{"formula": "CoPdO2 delafossite", "case": "neutral O vacancy, calculated in a cell of 28 atoms", "xc": "PBEsol", "D(E) averaged from about 0.4 eV below to about 0.4 eV above E_F [states/eV per atom]": 0.419}
{"formula": "ZrSSe", "sg": "P3m1, no. 156", "case": "two-dimensional crystal, 1-layer slab", "xc": "r2SCAN+D3(BJ)", "calculated minimum direct energy gap [eV]": 1.595}
{"formula": "MgSb2", "sg": "P21/m, no. 11", "xc": "PET-OMat-S (machine-learned potential)", "Voigt–Reuss–Hill shear modulus [GPa]": 13.35, "E_VRH [GPa]": 35.33}
{"formula": "InGaS2", "sg": "P63mc", "case": "sheet, 1 layer", "xc": "r2SCAN+D4", "remark": "doubtful", "EA [eV]": 4.39}